First-principles data

| formula | case | functional | remark | energy of mixing from Ga2SeS and Ga2TeS as such sheets [meV/atom] |
|---|---|---|---|---|
| Ga8TeSe3S4 | freestanding sheet | SevenNet-0 (machine-learned potential) | doubtful: the cell and its end members may not have kept one structure | -6.746 |